Computed values

zinc-blende gallium(III) arsenide (F4̄3m), Te substitutional on As neighboring an As-on-Ga antisite, charge 0, spin 1/2, about C3v symmetry, nucleus: As with 4 Ga at 2.44 to 2.45 Å, 5.53 Å from the atom with the most spin, mean of 3 alike / PBEsol on HSE06 geometries (remark: the isotropic part lacks core polarization; in a test radical the isotropic part was over 25% off the all-electron value) / isotropic ⁷⁵As hyperfine coupling a 42.0 MHz / axial ⁷⁵As hyperfine coupling b (A∥ = a + 2b) 3.46 MHz